monoclinic K2P4O11 (C2)
functional: DD-r²SCANH
theoretical bandgap energy: 10.47 eV

Tl2Ni2BrCl5 (P4/mmm)
functional: r²SCAN+rVV10
theoretical bandgap energy: 1.36 eV

trigonal Ni2Ga3 (P-3m1)
functional: DFT (r2SCAN)
shear modulus of elasticity: 77 GPa
modulus of elasticity: 196 GPa

tetragonal BaAuTeF (P4/nmm)
functional: r²SCAN+rVV10
theoretical minimum direct energy gap: 0.87 eV